Computed values

Calculations on the gas-phase dissociative ionization e⁻ + InCl2(NMe3) → InCl(NMe3) + Cl⁺ + 2 e⁻ with ωB97M-V//ωB97X-D3(BJ) (remark: not checked against measurements) yield a thermochemical threshold energy at 0 K of 15.42 eV.
With CCSD(T)//ωB97X-D3(BJ), we obtain for the dissociative attachment of a free electron to MoFCl (gas phase, products MoF⁻ and Cl) (remark: not checked against measurements; a ground state's spin is unsure) a thermochemical threshold energy at 0 K of 3.11 eV.
With r2SCAN, we obtain for an O atom (bonded to 1 In and 2 Ga; 3.72 Å from the defect) at an O vacancy (charge 0; the missing O was bonded to 1 In, 2 Ga and 1 Zn; nearest metals In at 1.6 Å, Zn at 2.0 Å, Ga at 2.3 Å, Ga at 2.5 Å and Ga at 2.8 Å) in amorphous InGaZnO4 (remark: not checked against measurements; a learned potential made the glass; with the core hole its sign may differ) an initial-state O 1s binding-energy shift (relative to its element's mean in the defect-free film) of 0.51 eV and an initial-state O 1s binding-energy shift (relative to the same atom without the defect) of 0.00 eV.
Calculations on the decomposition of adsorbed WCl5 to adsorbed WCl4 and adsorbed Cl on silicon-terminated tetragonal WSi2(112) with 14.5 extra silicon atoms preadsorbed per square nanometer (1.24 nm² cell) with optB88-vdW//rev-vdW-DF2 (remark: this method puts whole depositions too far uphill; the surface itself rearranges; an adsorbed state may be short-lived; the search may have missed a lower arrangement of the layer) yield a reaction energy (each species adsorbed separately) of -1.08 eV.
Calculations on the reaction H* + H* → H2(g) (recombinative desorption) at two top atoms that surface each other across a trough (Ge-H and Sn-H) on Ge(110) surface covered with adsorbed hydrogen (1.36 nm² cell) with transition-state theory on HSE06-D3(BJ)//r2SCAN+rVV10 (remark: r2SCAN+rVV10 missed its lab check on barriers) yield a log10 of the rate constant of crossing the barrier in s⁻¹ (300 °C) of 2.0, a log10 of the rate constant of crossing the barrier in s⁻¹ (400 °C) of 3.9 and a log10 of the rate constant of crossing the barrier in s⁻¹ (500 °C) of 5.3.
With optB88-vdW on rev-vdW-DF2 geometries, we obtain for an ordered monolayer of the silanetriol C10H7F17O3Si (O-H* + R-Si(OH)3 → O-Si(OH)2R* + H2O, R = 1H,1H,2H,2H-perfluorodecyl) on α-quartz SiO2(0001) surface with a geminal silanol density of 9.7 nm⁻² (3.25 molecules per nm², 2 per cell) (remark: this kind of calculation missed its lab check; such changes were mostly too negative; the silanes aren't cross-linked) a change in work function on coating (the step in the vacuum level, with no band bending) of 1.38 eV.
With LAK on r2SCAN geometries, we obtain for an O atom (bonded to 3 In and 1 Ga; 3.63 Å from the defect) at interstitial H (charge -1; as a hydroxyl; nearest metals In at 2.6 Å, In at 2.6 Å, In at 2.8 Å, Zn at 3.1 Å and In at 3.2 Å) in amorphous In-Ga-Zn oxide (In:Ga:Zn = 2:2:1) (remark: such values missed their lab check; a learned potential made the glass; metals trap two of the electrons, and in HSE06 such forms are almost never as stable as charge +1; includes a lasting rearrangement of the glass) a quadrupole coupling C_Q of ¹⁷O of 3.52 MHz.
With RPBE on rescaled r2SCAN geometries, we obtain for H trapped at a vacancy of Ti in TiSi (space group Pnma) (remark: not checked against measurements) a log10 of the vacancies per host atom needed to trap half of the H (100 °C) of -4.0, a log10 of the vacancies per host atom needed to trap half of the H (400 °C) of -2.4 and a log10 of the vacancies per host atom needed to trap half of the H (800 °C) of -1.7.
Calculations on protonation of adsorbed acac by HCOOH* to form Hacac* and HCOO* on Rh(111) (Hacac: acetylacetone (enol), acac: acetylacetonate) with RPBE//rev-vdW-DF2 (remark: not checked against measurements) yield a reaction energy (each species adsorbed separately) of -0.36 eV.
With r2SCAN on r2SCAN+rVV10 geometries, we obtain for V_O at the 180° domain wall parallel to (110) in the polar orthorhombic Pca2₁ phase of HfO2 (with the tetragonal pattern reversed and the polar layers in register, charge 0, defect at (0.25, 0.75, 0.25) of the non-polar parent's cell, 3-fold O site, one defect per 73 Å² of wall, wall moving with oxygen crossing the cation plane) (remark: not checked against measurements; depends on the cell's width) a barrier for the wall to step through the defect (easier direction) of 0.261 eV, a barrier for the wall to step through the defect (harder direction) of 0.530 eV, a highest overall climb for the wall to pass the defect (easier direction) of 0.604 eV, a highest overall climb for the wall to pass the defect (harder direction) of 0.613 eV and a barrier for the same area of wall without the defect of 0.283 eV.
With transition-state theory on HSE06-D3(BJ)//r2SCAN+rVV10, we obtain for MoCl5 adsorbed on a full inhibitor layer of aniline (bound by aniline + OH* → C6H6N* + H2O; 4.2 per nm²) on native copper oxide modeled as Cu2O(100) with 5.6 bridging OH nm⁻² (1.43 nm² cell) (remark: not checked against measurements; its electronic state is in doubt; the adsorbed precursor is ionized, so this holds only at about one per cell; with estimated vibrations) a Arrhenius activation energy of molecular desorption (400 °C) of 0.65 eV, a log10 of the rate constant of molecular desorption in s⁻¹ (250 °C) of 10.3, a log10 of the rate constant of molecular desorption in s⁻¹ (400 °C) of 11.7 and a log10 of the rate constant of molecular desorption in s⁻¹ (550 °C) of 12.5.
With B2GP-PLYP-D3(BJ)//ωB97X-D3(BJ), we obtain for the gas-phase EI fragmentation pathway SiHFClI + e⁻ → SiFClI + H⁺ + 2e⁻ (remark: not checked against measurements) a thermochemical threshold energy at 0 K of 17.34 eV.
With PBE0-D3(BJ)/SMD//B3LYP-D4 with no outer waters, we obtain for the aqueous conversion of [Fe(C2H8N2)(H2O)4]²⁺ (octahedral, quintet, ligand bound by 2 amine N) to [Fe(C2H8N2)(H2O)3]²⁺ (trigonal bipyramidal, quintet, ligand bound by 2 amine N) (balanced by liquid water; ligand, in any protonation state: ethylenediamine) (remark: not checked against measurements) a standard Gibbs energy change at 25 °C of 12.2 kJ/mol.
Calculations on Ti-site W in macedonite (TiPbO3) with HSE06 yield a distance from the W atom to its nearest neighbour, O (charge +2) of 1.75 Å, a displacement of the W atom from the lattice site (charge +2) of 0.18 Å, a distance from the W atom to its nearest neighbour, O (charge +1) of 1.74 Å, a displacement of the W atom from the lattice site (charge +1) of 0.13 Å, a distance from the W atom to its nearest neighbour, O (charge 0) of 1.75 Å and a displacement of the W atom from the lattice site (charge 0) of 0.15 Å.
With TASK on r2SCAN geometries, we obtain for GaN:S (P6_3mc, N_S = 6.1×10²⁰ cm⁻³, substitutional on 1.39% of the N sublattice) (periodic array of neutral dopants, at the undoped r2SCAN lattice, no spin-orbit coupling) (remark: not checked against measurements) a band velocity relative to the undoped band's (corrected for the array's band folding, at the Fermi surface) of 0.99, a spectral weight kept by the unfolded band (at the Fermi surface) of 98 %, a share of the band on S (at the Fermi surface) of 0.5 % and a share of the band on the replaced atom before doping (at the Fermi surface) of 0.9 %.
With PBEsol ΔSCF on r2SCAN geometries, we obtain for Si on As's site in cubic BAs (space group F-43m) (charge -1, atom: Si with 4 B at 2.03 Å, part of the defect) (remark: such values missed their lab check; the frozen core may make Si's shifts 10 to 20% too large) a core-level Si 2p binding-energy shift (relative to Si on B's site at charge +1) of -2.50 eV.
Calculations on the aqueous cleavage of the Si-Si bond of Si(SiH3)2(OH)-SiH3 (a cluster model of silicon) by OH⁻ with N(CH3)4⁺ (3 further explicit waters, etchant at 1 mol/L, its parts already together, associative path) with r2SCAN-D4/SMD//B3LYP-D4 (remark: this method missed its lab check; the change with temperature is unreliable) yield a log10 of the Eyring rate per bond in s⁻¹ (80 °C, 1 mol/L of preassociated etchant) of 4.6.
With CCSD(T) with measured sublimation enthalpies and rev-vdW-DF2's formation energy of the solid, we obtain for the reaction Al(N(CH3)2)3(g) + Ir(CH2CHCH2)(CO)3(g) → IrAl(s) + 3 CH3NCH2(g) + 3/2 C2H4(g) + 3 CO(g) + H2(g) a reaction enthalpy at 298 K of 3.60 eV.
With PBEsol on HSE06 geometries, we obtain for substitutional Mo in Si-I (charge 0, spin 1, about Td symmetry, nucleus: Si with 4 Si at 2.35 to 2.36 Å, 3.89 Å from the atom with the most spin, mean of 12 alike) (remark: the isotropic part lacks core polarization) an isotropic ²⁹Si hyperfine coupling a of -17.4 MHz and an axial ²⁹Si hyperfine coupling b (A∥ = a + 2b) of -1.12 MHz.
With r2SCAN+rVV10, we obtain for initially bare amorphous Al2O3, after adsorbing 7.2 HF per nm² (1.11 nm² cell) (remark: a rebuilt layer, which a real surface needn't reach; one patch of a glass that a learned potential made) a mean Bader charge (added H bonded to 1 O) of 0.63 e and a mean H-O bond length (added H bonded to 1 O) of 0.972 Å.
With PBE0-D3(BJ)//ωB97X-D3(BJ), we obtain for the dissociative attachment of a free electron to TiFCl (gas phase, products TiCl⁻ and F) (remark: not checked against measurements) a thermochemical threshold energy at 0 K of 5.26 eV.
With PBE0-D3(BJ)//ωB97X-D3(BJ), we obtain for gaseous VCl2 (name: vanadium dichloride) (remark: not checked against measurements) a vertical ionization energy of 9.31 eV, an adiabatic ionization energy of 9.04 eV, a vertical electron affinity of 1.45 eV, an adiabatic electron affinity of 1.62 eV and an anion vertical detachment energy of 1.89 eV.
Calculations on a pair made of an O self-interstitial and an O self-interstitial in monoclinic ZrO2 (space group P21/c, no. 14) (charge +1, spin 1/2, about C1 symmetry, nucleus: Zr with 8 O at 2.05 to 2.83 Å, 2.83 Å from the atom with the most spin) with HSE06 (remark: the isotropic part is numerically unsure by about 3 MHz; the isotropic part lacks core polarization) yield an isotropic ⁹¹Zr hyperfine coupling a of -4.73 MHz.
Calculations on the O-O pair (interstitial O) in Co (space group Fm-3m, no. 225) (108-site supercell) with r2SCAN (remark: not checked against measurements; r2SCAN overstates cobalt's moment) yield a binding energy (of the most stable configuration found, positive if they attract) of 0.449 eV.
With PBEsol, we obtain for perovskite SrTiO3:Ca (4 Ca_Sr per 8 f.u.) (one quasi-random cell, stress-free, space group Pmm2) (remark: not checked against measurements) a computed band gap of 2.1 eV.
Calculations on the gas-phase reaction SiH2Cl2 + H2O → SiHCl2(OH) + H2 with transition-state theory on CCSD(T)//PBE0-D3(BJ) (remark: not checked against measurements; the barrier from the reactants' complex may be much higher) yield a log10 of the rate per molecule in s⁻¹ under 100 Pa of the co-reactant (200 °C) of -13.4, a log10 of the rate per molecule in s⁻¹ under 100 Pa of the co-reactant (300 °C) of -10.6 and a log10 of the rate per molecule in s⁻¹ under 100 Pa of the co-reactant (400 °C) of -8.6.
Calculations on the reaction CCCHCHCC* → CCHCHCC* + C* on Mo(321) with harmonic transition-state theory on rev-vdW-DF2 (remark: this method missed its lab check on barriers) yield a log10 of the forward rate constant in s⁻¹ (200 °C) of 3.7, a log10 of the forward rate constant in s⁻¹ (300 °C) of 5.3, a log10 of the forward rate constant in s⁻¹ (400 °C) of 6.5 and a log10 of the backward rate constant in s⁻¹ (300 °C, per site at unit coverages) of 2.6.
Calculations on (cyclopentadienyl)tris(dimethylamido)hafnium adsorbed on a full inhibitor layer of CF3COOH (bound by CF3COOH → C2O2F3* + ½ H2; 6.1 per nm²) on bare Cu(111) (1.48 nm² cell, gas at 10 Pa) with transition-state theory on rev-vdW-DF2//r2SCAN+rVV10 (remark: not checked against measurements; the adsorbed precursor is ionized, so this holds only at about one per cell; with estimated vibrations) yield a log10 of the equilibrium fractional coverage by the intact molecule, ignoring reactions (250 °C) of -6.6.
With a collision-limit estimate on ωB97M-V//PBE0-D3(BJ), we obtain for the gas-phase reaction AsH2(OSiMe3) → AsH2 + OSiMe3 (remark: not checked against measurements) a log10 of an upper bound on the high-pressure rate constant in s⁻¹ (200 °C) of -18.1, a log10 of an upper bound on the high-pressure rate constant in s⁻¹ (300 °C) of -11.8 and a log10 of an upper bound on the high-pressure rate constant in s⁻¹ (400 °C) of -7.3.
Calculations on the Σ3 [1-10](112) symmetric tilt grain boundary in RuAl of CsCl type, doped with B on an interstitial site (one solute atom per 0.87 nm²) with RPBE (remark: not checked against measurements) yield a segregation energy from an interstitial site in bulk RuAl (negative if bound) (most stable site) of -1.28 eV.
With PBEsol ΔSCF on r2SCAN+rVV10 geometries, we obtain for a Si atom (bonded to 4 C) of intact adsorbed SiMe4 on Ru(0001), with a quarter layer of O in hcp hollows (2×2) (coverage 0.99 per nm²) (remark: its lab check passed, but had no case like this; the hole is probably overscreened in this small cell) a core-level Si 2p3/2 binding energy (from the Fermi level, calibrated to one measured line) of 99.94 eV.
With r2SCAN, we obtain for Be on B's site at the coherent twin boundary on (111) in BN (space group F-43m) (a rotation twin, charge -1) a Bader charge of Be (on the site nearest the fault plane) of 1.70 e, a distance from Be to its nearest atom (on the site nearest the fault plane) of 1.651 Å, a Bader charge of Be (far from the fault) of 1.70 e and a distance from Be to its nearest atom (far from the fault) of 1.65 Å.